According to r2SCAN, GeO6Si2 (C222) has a theoretical smallest direct gap of 5.417 eV.